DFT results

Ba2CoAuN (P4/mmm), (110) surface, ending in half a plane of Ba over CoAuN by r2SCAN => tensile surface stress averaged over directions 0.8 N/m
AsS (Pbcn, #60) by r2SCAN+rVV10 => layer spacing in the crystal 5.17 Å, shortest contact between layers 3.34 Å
Ge, S_Ge-Sb_Ge pair by HSE06 => binding energy (positive if they attract) (S_Ge(0) + Sb_Ge(+1) → S_Ge–Sb_Ge(+1)) 0.92 eV
EuTl3 (Pm-3m), (111) surface, ending in EuTl3 over EuTl3 by r2SCAN => moment within spheres of topmost atoms (Eu) 6.98 μB
TaON (C2/m, #12), Co_Ta, 4i position, fractional coordinates 0.19, 0, 0.8 by r2SCAN with HSE06 band edges => transition level above valence band (-1/-2) 1.52 eV, transition level below conduction band (-1/-2) 1.85 eV, transition level above valence band (-2/-3) 2.04 eV, transition level below conduction band (-2/-3) 1.34 eV, transition level above valence band (-3/-4) 3.30 eV, transition level below conduction band (-3/-4) 0.08 eV
3R-CuAlO2, V_Cu by r2SCAN with HSE06 band edges => unpaired electrons (charge 0) 1, unpaired electrons (charge -1) 0.00
(001) Cs4PbO3 surface (P21, #4), top layer Cs, then 2 Cs, from the bulk band edges by r2SCAN+rVV10 (remark: The ionisation energy lies outside the usual range, so it may be wrong) => electron affinity -0.6 eV
(111) Y4PdGa12 surface (Im-3m, #229), top layer Pd, then 3 Ga by r2SCAN => work function 4.3 eV
(10-11) TiTa2AlC2 surface (P63/mmc, #194), top layer Ta, then C, Al (out of AlC), Ta, Ti, Ta, C (out of AlC) and C by r2SCAN => work function 3.9 eV
ordered Mg0.2Zn0.8S (P3m1, #156), Li_Zn, at (0, 0, 0.8) on Wyckoff site 1a, growth optimized to form this defect by r2SCAN with HSE06 band edges (remark: further charges may be stable) => formation energy with Fermi level in mid gap -0.18 eV
(001) Sc2MgZr surface (P4/mmm, #123), top layer Mg, then Sc and, on the other side, top layer Sc, then Zr by r2SCAN => mean surface energy 1.01 J/m², mean tensile surface stress averaged over directions 0.6 N/m
FeOCl-type TiNI, self-trapped electron polaron by r2SCAN+rVV10 (remark: no self-trapped carrier was found) => trapping energy 0.00 eV
CaVAsO6 (P-31c, #163), v_O by r2SCAN with HSE06 band edges (remark: further charges may be stable; By its imaginary polar vibration the perfect crystal would distort at 0 K, and these numbers are for the undistorted form) => zero phonon line (hole capture at charge +1) 2.11 eV, relaxation energy (hole capture at charge +1) 0.68 eV, mean phonon energy (hole capture at charge +1) 75 meV, lower bound on the Huang Rhys factor (hole capture at charge +1) 9.1, classical barrier to nonradiative capture (hole capture at charge +1) 0.74 eV, emission peak if radiative (hole capture at charge +1) 1.43 eV
Ba2PdIn (R3m, #160) by r2SCAN+rVV10 => layer thickness between outermost nuclei 4.14 Å, layer strain when freed 0.6 %, layer spacing in the crystal 8.26 Å, shortest contact between layers 4.85 Å
(101) ordered CuGa0.5Al0.5Se2 surface (I-4, #82), top layer Se, then Ga, Se and Al and, on the other side, top layer Cu, then Se, Cu, Se and Al by r2SCAN => mean surface energy 0.45 J/m², mean tensile surface stress averaged over directions 0.1 N/m
ScInS3 (Cmc21, #36), H_i, growth conditions most conducive to defect formation by r2SCAN+rVV10 with HSE06 band edges (remark: further charges may be stable) => formation energy with Fermi level in mid gap 1.02 eV